Computed values

formula; system; functional; remark; result
stack of α-In2Se3-type In2S3 (fourfold side down), α-In2Se3-type In2S3 (fourfold side up) and α-In2Se3-type In2S3 (fourfold side down) (bottom to top) in AbBcA BcAaB AbBcA stacking; site letters run upward through the stack, cations lowercase and anions uppercase; optB86b-vdW; "not checked against measurements; this method probably binds layers somewhat too strongly"; interlayer binding energy per interface 19.47 meV Å⁻²
bilayer of GaSe-type GaInSe2 (Se-In-Ga-Se from the bottom) on GaSe-type GaInSe2 (Se-Ga-In-Se from the bottom) sliding from AbbA BaaB to AbbA CbbC stacking; site letters run upward through the stack, cations lowercase and anions uppercase; optB86b-vdW; "not checked against measurements; sensitive to the choice of valence shells"; "interlayer binding energy (in AbbA CbbC stacking) 18.92 meV/Å²; barrier to interlayer sliding starting from AbbA CbbC stacking 15.93 meV per unit cell; sliding barrier per area (out of AbbA CbbC stacking) 1.214 meV/Å²; ΔE_s per unit cell, starting from AbbA BaaB stacking 15.07 meV per unit cell; peak interlayer shear stress (out of AbbA CbbC stacking) 279 MPa"
5-layer stack of InSe in AbbA BccB CaaC AbbA CaaC stacking; site letters run upward through the stack, cations lowercase and anions uppercase; DFT (LDA); "not checked against measurements; the LDA lacks long-range dispersion"; interlayer binding energy per interface 10.20 meV Å⁻²
monolayer boron phosphide on a polar monolayer of α-In2Se3-type Ga2S3; 2×2 on √3×√3 cells, rotated by 30°, the polar layer strained to fit, the polar layer's dipole away from boron phosphide, which lies on its sixfold side; rev-vdW-DF2; "not checked against measurements; rough, as the gap is nearly or fully closed; this method probably binds layers somewhat too strongly"; binding energy per area between adjacent layers 15.93 meV Å⁻²
a parallel bilayer of MoS2 sliding from AbA BcB to AbA CaC stacking; at +1% biaxial strain, sites lettered from the bottom, anions in capitals; optB86b-vdW; "not checked against measurements; this method probably binds layers somewhat too strongly"; "binding energy per area between adjacent layers 24.90 meV Å⁻²; barrier to relative in-plane translation of the layers 16.07 meV per unit cell; interlayer sliding barrier per unit area 1.821 meV Å⁻²"
2L WS2 (R-type, AbA BcB → AbA CaC sliding); anion sites in capitals, lowest plane first, at a biaxial strain of +4%; rev-vdW-DF2; "not checked against measurements; this method probably binds layers somewhat too strongly"; "binding energy per area between adjacent layers 21.63 meV Å⁻²; barrier to relative in-plane translation of the layers 17.75 meV per unit cell; interlayer sliding barrier per unit area 1.886 meV Å⁻²"
a bilayer of GaSe-type In2SeTe (Se-In-In-Te from the bottom) sliding from AbbA BaaB to AbbA CbbC stacking; sites lettered from the bottom, anions in capitals; DFT (LDA); "not checked against measurements; the LDA lacks long-range dispersion"; interlayer binding energy (in AbbA CbbC stacking) 11.29 meV/Å²
4-layer MoSe2 slab with the stacking sequence AbA BcB AbA BcB; site letters run upward through the stack, cations lowercase and anions uppercase; rev-vdW-DF2; "not checked against measurements; sensitive to the choice of valence shells"; interlayer binding energy per interface 22.60 meV Å⁻²
parallel-oriented bilayer of PtS2 undergoing interlayer sliding from AbC AbC to AbC BcA order; site letters run upward through the stack, cations lowercase and anions uppercase; rev-vdW-DF2; "not checked against measurements; this method probably binds layers somewhat too strongly"; "interlayer binding energy, AbC AbC stacking 22.72 meV Å⁻²; energy barrier for sliding out of AbC AbC stacking 55.42 meV per unit cell; sliding barrier per area out of AbC AbC stacking 5.088 meV Å⁻²; E_b for sliding from AbC BcA stacking 7.81 meV per unit cell"
5-layer stack of BN in Ab Bc Ab Ba Ab stacking; site letters run upward through the stack, cations lowercase and anions uppercase; rev-vdW-DF2; "not checked against measurements; this method probably binds layers somewhat too strongly"; interlayer binding energy per interface 21.25 meV Å⁻²
monolayer ZrS2 on a polar monolayer of CuInP2Se6; √3×√3 on 1×1 cells, rotated by 30°, the polar layer strained to fit, the polar layer's dipole away from ZrS2, which lies on its side without the Cu; optB86b-vdW; "not checked against measurements; sensitive to the choice of valence shells"; "binding energy per area between adjacent layers 22.23 meV Å⁻²; perpendicular distance between facing atomic planes of neighbouring layers 3.040 angstrom"
PtSSe on SnS2 with the Se plane at the interface (Se-Pt-S upward), sliding from AbC AcB to AbC BaC stacking; bottom-up stacking notation, uppercase anions, strained into a commensurate 1×1 cell; rev-vdW-DF2; "not checked against measurements; sensitive to the choice of valence shells"; "E_bind in the AbC AcB configuration 18.23 meV Å⁻²; E_b for sliding out of AbC AcB stacking 23.60 meV per unit cell; interlayer sliding barrier per area (AbC AcB start) 2.045 meV Å⁻²; E_b for sliding out of AbC BaC stacking 10.43 meV per unit cell; ideal interlayer shear strength for sliding from AbC AcB stacking 419 MPa"